Calculated properties

When Mg2CdS2Se (Cmc21) is calculated with OFR2, the average electron effective mass is 0.23 m0.
When Bi2Ca2SSr2 (I4/mmm) is calculated with LDA, the average electron effective mass is 0.06 m0.
We ran r²SCAN on AlIn3N5Sc (Imm2) and found that its average electron effective mass is 0.16 m0.
We ran r²SCAN+D3(BJ) on S2Se8Sn4Zr (Cm) and found that its average electron effective mass is 0.62 m0.
We ran r²SCAN+D3(BJ) on Bi4Sb2SeTe8 (Cm) and found that its average electron effective mass is 0.13 m0.
When HgMg2SSeTe (Cm) is calculated with PBEsol (remark: doubtful: the gap is so narrow that the bands may be inverted), the average electron effective mass is 0.07 m0.
We ran LDA on a two-dimensional (2D) nanosheet of PtS6Sn2 (C2/m) (2-layer stack) and found that its average electron effective mass is 0.69 m0.
We ran r²SCAN on Fr2Se (Fm-3m) and found that its average electron effective mass is 0.28 m0.
We ran r²SCAN on FrLiMgTe2 (I-4m2) and found that its average electron effective mass is 0.21 m0.
When Ca2WO5 (C2) is calculated with PBEsol, the average electron effective mass is 2.45 m0.
We ran PBEsol on CdMg2S3TeZn (Pm) and found that its average electron effective mass is 0.20 m0.
When F2O6P2Ti (P-3) is calculated with r²SCAN (remark: doubtful), the average electron effective mass is 1.97 m0.
When C3Cd2HgN6 (C2/m) is calculated with PBEsol, the average electron effective mass is 0.79 m0.
When CaIn2TeS3 (C2) is calculated with r²SCAN, the average electron effective mass is 0.42 m0.
When As2Cs3Na3 (R-3m) is calculated with r²SCAN, the average electron effective mass is 0.18 m0.
We ran TPSS on a two-dimensional (2D) nanosheet of AlGa3In4S6Se2 and found that its average electron effective mass is 0.24 m0.
We ran r²SCAN+D3(BJ)-ATM on a two-dimensional (2D) nanosheet of Ga3In5Se4Te4 (Cm) (2-layer stack) and found that its average electron effective mass is 0.30 m0.
When a two-dimensional (2D) nanosheet of HfSe4Te (C2/m) (1 layer thick) is calculated with HSE03+SOC (remark: doubtful), the average electron effective mass is 0.18 m0.
We ran HSE06 on Cu3SSe3Ta (R3m) and found that its average electron effective mass is 1.04 m0.
We ran HSE06 on Cu4O4S3SeY4 (I4mm) and found that its average electron effective mass is 0.33 m0.
We ran PBEsol on AlInSe2 (Cc) and found that its average electron effective mass is 0.26 m0.
When O8V2Zn3 (R-3m) is calculated with LDA, the average electron effective mass is 3.41 m0.
We ran HISS on a sheet of MoTe2 (P-6m2) (4 layers) (remark: doubtful) and found that its average electron effective mass is 0.51 m0.
We ran HSE06+D3(BJ) on Hf2SSe5Zr (Cm) (remark: doubtful) and found that its average electron effective mass is 0.52 m0.
We ran optB88-vdW on Ga2InSeTe2 (Cm) and found that its average electron effective mass is 0.19 m0.
We ran r²SCAN on Br6PbTh (P-31c) (remark: doubtful) and found that its average electron effective mass is 1.46 m0.
When LiBaAlF6 (P312) is calculated with SCAN+rVV10, the average electron effective mass is 0.60 m0.
When IrO4Rb4 (I4/m) is calculated with r²SCAN (remark: not the ground state; doubtful), the average electron effective mass is 3.87 m0.
We ran r²SCAN on Au2BaSSe3Sn (P1) and found that its average electron effective mass is 0.40 m0.
When Al3GaO4 (C2) is calculated with PBEsol (remark: doubtful), the average electron effective mass is 0.87 m0.
We ran rMGGAC on Cl3IPdRb2 (Amm2) and found that its average electron effective mass is 1.11 m0.
We ran r²SCAN on BiIn3S6 (P2_1/m) and found that its average electron effective mass is 0.49 m0.